DFT results

PET-MAD-S 1.6 (machine-learned potential) predicts that Ta$_{3}$Pb (#121) has a Voigt–Reuss–Hill shear modulus of 66.09 GPa, an aggregate Young's modulus Y (VRH) of 170.9 GPa, a ν (Hill average) of 0.293, an isotropic aggregate V$_{P}$ of 3.810 km/s, a transverse sound velocity v$_{t}$ of the polycrystalline aggregate of 2.061 km/s and an elastic Debye temperature θ$_{D}$ of 252.2 K.

PET-MAD-S 1.6 (machine-learned potential) gives PdNiInSn (#99) (-3.6% [001] uniaxial strain) a V/N of 17.4 Å^3/atom.

DFT (PBEsol) gives NbCrPt6 (P-6m2) a V/N of 15.0 Å^3/atom.

HSE06 hybrid DFT gives ordered Sr$_{0.2}$Ca$_{0.8}$Ag (#123) ((001) biaxial strain, ε$_{∥}$ = +1%, ε$_{⊥}$ = 0) a computed E$_{g}$ of 0.00 eV.

DFT (PBEsol) gives VFeCoGa (#216) an orbital magnetic moment of the most magnetic element of 0.006 Bohr magnetons.

DFT (PBEsol) predicts that TiAlBr$_{6}$ (#148) has a net magnetic moment μ of 0.12 μ_B/atom.

DFT (PBEsol) gives YW$_{4}$Cu$_{3}$O$_{12}$ (#204) an average DOS within approximately ±0.4 eV of the Fermi level of 0.474 states/eV per atom, a Voigt–Reuss–Hill shear modulus of 41.06 GPa, an aggregate Young's modulus Y (VRH) of 116.1 GPa, a second-order elastic constant C$_{11}$ of 422.7 GPa, a second-order elastic constant C$_{12}$ of 125.1 GPa and a second-order elastic constant C$_{44}$ of 10.30 GPa.

LAK gives Cu$_{2}$ZnO$_{4}$ (#227) a largest on-site spin moment of 0.983 Bohr magnetons.

HSE06 hybrid DFT predicts that SrAl$_{6}$ (#123) (cell parameters taken from SrGa$_{6}$) has an average DOS within approximately ±0.2 eV of the Fermi level of 0.249 states/eV per atom.

LAK predicts that NiCu$_{2}$ (#164) has a V/N of 11.7 Å^3/atom.

HSE06 hybrid DFT predicts that TiRuRhAl (#216) (+1.2% biaxial strain parallel to (110)) (remark: doubtful) has a computed E$_{g}$ of 0.40 eV.

SG4 predicts that NiPd3Au3Al (C222) (remark: doubtful) has an average DOS within approximately ±0.4 eV of the Fermi level of 0.546 states/eV per atom.

AM05 gives CuAg$_{6}$Sn$_{2}$ (#189) (remark: doubtful: it includes the strain energy of another functional's geometry) a formation energy of 0.05 eV/atom.

HSE06 hybrid DFT gives La$_{2}$OSeF$_{2}$ (#166) (at p = 4 GPa) a computed E$_{g}$ of 3.89 eV.

DFT-LDA predicts that SrMg$_{2}$NiF$_{8}$ (#10) (moments aligned in the same direction) has a largest on-site spin moment of 1.643 Bohr magnetons.

DFT (PBEsol) predicts that MnFe$_{2}$Cd (#123) has an E$_{MCA}$/V (easy axis positive) of -0.587 MJ/m³, an orbital magnetic moment of the most magnetic element of -0.001 Bohr magnetons and a ν (Hill average) of 0.374.

HSE06+BSE predicts that Ca$_{3}$In$_{3}$Si$_{2}$TaO$_{14}$ (#150) has a refractive index n at 589 nm with electron-hole interaction of 1.942.

SevenNet-l3i5+D3(BJ) (machine-learned potential) gives tetrachlorosilane (#217) a V/N of 33.4 Å^3/atom.

SG4 gives Hf$_{4}$AlC$_{2}$Se (#187) a V/N of 15.8 Å^3/atom.

vdW-DF-cx predicts that CoNi$_{2}$Cu$_{2}$Al$_{5}$ (#99) has an average DOS within approximately ±0.2 eV of the Fermi level of 0.342 states/eV per atom, an electron spin polarization in an energy window around E$_{F}$ of 3.12 % and a largest on-site spin moment of 0.448 Bohr magnetons.

r2SCAN meta-GGA gives RbLiIrCl6 (P-31c) a V/N of 28.3 Å^3/atom.

LAK gives Mg$_{5}$HgS$_{4}$Se$_{2}$ (#156) (-4.5% biaxial strain parallel to (11$\bar{2}$0)) a strong optical absorption onset E$_{onset}$ at 10 μm⁻¹ of 3.822 eV, an optical reflectance for 589 nm light of 15.60 %, a refractive index n (λ = 589 nm) of 2.290, an imaginary refractive index (589 nm) of 0.171, a refractive index n (λ = 193 nm) of 3.005 and an imaginary refractive index (193 nm) of 1.119.

r²SCANh predicts that Ga$_{5}$C$_{3}$N (#186) has a computed minimum direct energy gap of 1.237 eV.

DFT-LDA gives Ca$_{2}$MgTe$_{3}$ (#71) a m$_{h}$* (harmonic average over directions) of 0.320 m0, a Voigt–Reuss–Hill shear modulus of 28.06 GPa, an aggregate Young's modulus Y (VRH) of 70.39 GPa, a ν (Hill average) of 0.255 and an isotropic aggregate V$_{P}$ of 4.247 km/s.

r2SCAN meta-GGA predicts that C$_{6}$H$_{11}$NO$_{2}$ (#33) (at p = 6 GPa) has an effective mass of electrons of 1.85 m0.

MS0 gives Y2ZrIr3 (P4/mmm) an average DOS within approximately ±0.2 eV of the Fermi level of 0.477 states/eV per atom.

r2SCAN meta-GGA gives Ti$_{2}$Cu$_{3}$Ag$_{3}$ (#25) (+1.2% biaxial strain parallel to (001)) a V/N of 15.1 Å^3/atom.

r2SCAN meta-GGA predicts that LaInOSe$_{2}$ (#129) has a computed E$_{g}$ of 1.18 eV.

MACE-MPA-0+D3(BJ) (machine-learned potential) gives carbon ditelluride (#60) (remark: doubtful: it relaxed to a cell whose proportions differ from the given one's by over 8%) a V/N of 33.0 Å^3/atom.

HSE06 hybrid DFT predicts that ordered Ti$_{2}$MnRh$_{2}$AuAl$_{1.5}$Ga$_{0.5}$ (#42) (+1.5% [010] uniaxial strain) has an average DOS within approximately ±0.4 eV of the Fermi level of 0.258 states/eV per atom.

GW (G0W0 from HSE06) gives C$_{10}$H$_{6}$O$_{6}$ (#15) (at p = 1.5 GPa) a computed minimum direct energy gap of 4.855 eV.

r2SCAN meta-GGA predicts that ordered Hg$_{2}$PBr$_{0.5}$Cl$_{0.5}$ (#82) has a m$_{h}$* (harmonic average over directions) of 0.756 m0.